According to hybrid DFT (HSE06), C in place of N at the interface of AlN on GaN(0001) (2.85×10¹⁴ per cm²) has an energy difference ΔE (N site in the bulk-like region of GaN minus main interfacial site) of 0.00 eV, a relative energy E_rel at the nitrogen site in the 4th atomic plane of GaN (main interface site as reference) of 0.00 eV, an energy at the N site in the second atomic layer of GaN relative to the main interface site of 0.00 eV and an energy difference ΔE (N site in the bulk-like region of AlN minus main interfacial site) of 0.91 eV. According to r²SCAN+rVV10, the Co(0001)/YAlO3(010) interface has a separation between the metal and substrate slabs of 1.78 angstrom.